Computed values

According to rev-vdW-DF2, InZnLa₂(110) surface in P4/mmm (5.3-Å-thick slab) (remark: doubtful: it includes the strain energy of another functional's geometry) has a specific surface energy of 0.93 J/m^2.
According to DFT-r2SCAN, ZrSc₂N₃(101̄0) surface in P3̄m1 (11.0-Å-thick slab) has a specific surface energy of 2.84 J/m^2.
According to optB88-vdW, Na substituting for Ta (site 2 of 2) in 4Hb-TaS2 in P63/mmc (1 in 12) has a ΔE_sub of 3.33 eV.
At the DFT-HSE06 level, MnK₂Cl₄Br₂(101) surface in I4/mmm (17.0-Å-thick slab) shows a calculated band gap of 1.54 eV.
At the DFT-r2SCAN level, a neutral Sn vacancy (V_Sn) in SnAlBaH in P3m1 (36-atom supercell) shows an average nearest-neighbor outward relaxation at the defect site of -0.173 Å and a largest atomic shift in the host crystal of 0.285 Å.
At the DFT-PBEsol level, Sn at the Ga position (Sn_Ga) (4-fold site) in Ga₃Cu₄AgY₂ in C222 (1 of 9 replaced) shows a ΔE_sub of -0.12 eV.
According to DFT-r2SCAN, Sb substituting for Po in Rb2PoBr6 in Fm-3m (1 in 4) has a ΔE_sub of 0.06 eV.
According to HISS, Ti substituting for Zr in Zr3Au2Al in Fd-3m (1 in 12) has a calculated energy gap between occupied and unoccupied states of 0.000 eV.